Simulation summary

At the revTPSS level, Na6HgSn2 (C2/m) shows a density of states within about 0.2 eV of the Fermi level of 0.159 states/eV per atom.